First-principles data

Crystal; Symmetry; Theory; Remark; Result
Co2Ir; I4/mmm; DFT (r2SCAN); not the ground state; net spin moment 1.51 Bohr magnetons per atom
HfSiC2; Cm; SevenNet-0 (machine-learned potential); without LO-TO splitting; ω_max(Γ) 878 cm^-1